Calculated properties

Ca2Pt3NiSi4 (P-4m2), neutral Si interstitial, 30-atom cell, from the pure elements
functional: PBEsol
defect formation enthalpy ΔHf: 1.26 eV